Calculated properties

r²SCAN gives a S dopant on an O site in a sheet of AtLaO (1 in 8) an ionization energy of 6.2 eV.
HSE06 gives a (110)-oriented surface of francium palladium hydride (Fr2PdH6) (Fm-3m) (9.6 Å film) an ionization energy of 5.5 eV.
r²SCAN gives a (100)-oriented surface of scandium tantalum oxide (ScTaO4) (Pmn21) (3.9 Å film) an ionization energy of 7.9 eV.
GGA-PBEsol gives the (110) surface of NbCoGe (F-43m) (10.0 Å film) an ionization energy of 4.3 eV.
r²SCAN predicts that FH2ORb(010) (Pnma) (6.2 Å film) has an ionization energy of 6.7 eV.
LDA+SOC predicts that a sheet of BSe (P-3m1) (3 layers) has an ionization energy of 5.4 eV.
HSE06 gives a (100)-oriented surface of barium iodide (BaI4) (P-1) (11.5 Å film) an ionization energy of 6.6 eV.
WC predicts that a (0001)-oriented surface of cesium molybdenum sulfide (CsMo3S3) (P63/m) (8.8 Å film) has an ionization energy of 4.2 eV.
r²SCAN predicts that Li3Ni2O6Sb(010) (C2/m) (8.9 Å film) has an ionization energy of 5.3 eV.
r²SCAN+D3(BJ) predicts that a freestanding sheet of BrTeY (Pmmn) (2 layers) has an ionization energy of 5.8 eV.
optB86b-vdW predicts that AgAt(110) (F-43m) (14.1 Å film) (remark: doubtful: the cells may differ in a second way, such as a distortion that only some of them made, so their differences needn't come from the stated change) has an ionization energy of 5.6 eV.
GGA-PBEsol predicts that ordered Rb0.5Li0.5Cl(100) (P4/nmm) (7.1 Å film) has an ionization energy of 6.3 eV.
HSE06 gives a (010)-oriented surface of strontium iron tantalum oxide (Sr2FeTaO6) (P21/c) (5.6 Å film) (remark: not the ground state) an ionization energy of 5.0 eV.
r²SCAN+D3(BJ) predicts that a freestanding sheet of ScSiTe3 (P-31m) (2 layers) has an ionization energy of 5.6 eV.
r²SCAN predicts that anti-CdCl2-type Cs2O(11-20) (12.4 Å film) has an ionization energy of 2.1 eV.
r²SCAN+D3(BJ) gives the (010) surface of MgZn3S4 (Cm) (5.8 Å film) an ionization energy of 6.4 eV.